Within r2SCAN, Pb1 S4 Sn3 (space group Pm3̄m, cubic) (remark: doubtful: the cell and its end members may not have kept one structure) is found to have an E_mix (ref. PbS and SnS, both Fm3̄m) of 6.653 meV/atom.